First-principles data

We ran r²SCAN-D4//PBE0-D3(BJ) on the gas-phase reaction Zr(OMe)3(OEt) → Zr(OMe)2(OEt) + OMe (remark: not checked against measurements) and found that its BDE at 298 K is 442.7 kJ/mol.